DFT results

* Mn$_3$Fe(112) slab (space group Immm), slab: large: DFT (r2SCAN) r²SCAN adsorption energy of O -1.404 eV
* PtBrCl(21-31) slab (space group R-3m): r2SCAN+rVV10 (remark: perhaps lowered by a distortion) surface energy γ 0.16 J m-2
* 211 MAX phase chromium aluminum carbide(10-12) slab, NSP calculation: DFT (LDA) surface energy γ 2.78 J m-2
* Sr$_3$Ge$_2$As$_4$ (space group C2/c): hybrid DFT (HSE06) computed smallest direct band-gap energy E$_g$,dir 1.26 eV, computed energy gap including spin-orbit interaction 1.24 eV
* NbNi$_{47}$Ge$_{16}$ (space group I4/mmm): DFT (r2SCAN) magnetization M 0.00 μB per atom
* CoNi$_3$Si$_4$ (space group Pm): DFT-PBEsol magnetization M 0.00 μB per atom
* BTGS (Ba$_3$Ga$_3$TaSi$_2$O$_{14}$) (space group P321): DFT (r2SCAN) incompressibility 101 GPa
* HfTa$_2$C$_3$ (space group P-3m1): r2SCAN, with faces that a learned potential relaxed and DFT didn't formation energy of a 5 nm nanoparticle from MLIP-relaxed slabs (no DFT relaxation) -0.626 eV atom⁻¹
* Ba$_7$Sr$_8$Sn(O$_2$)$_{16}$ (space group P1): r2SCAN0 magnetization M 0.00 μB per atom
* rhombohedral BiAlO$_3$(11-20) slab: DD-RSH-CAM, as a correction to r2SCAN+rVV10 (remark: a learned potential puts a cut that couldn't be used 0.36 J/m² lower) E$_{vac}$ − E$_{VBM}$ (DD-RSH-CAM) 7.20 eV, E$_{vac}$ − E$_{CBM}$ (DD-RSH-CAM) 2.58 eV
* Zr2N (space group P-3m1): DFT (r2SCAN) incompressibility 160 GPa
* MgBe$_2$Se$_3$ (space group Cc): evGW0 from r2SCAN minimum vertical QP gap in eigenvalue-only self-consistent GW with fixed W (evGW0) 4.79 eV